Calculated properties

With r2SCAN+rVV10, we obtain for the reaction SiH4(g) → SiH3* + H* (dissociative adsorption) at the two atoms of one dimer (bare Si and bare Si) on clean Si(001)-(2×1) with one Sn substituted at the closest like top-layer site that is not bonded to the reaction site (2.36 nm² cell) a Si–Si distance for the bond formed in the reaction, in the product of 2.34 angstrom and a new H-Si bond length in the product of 1.49 angstrom.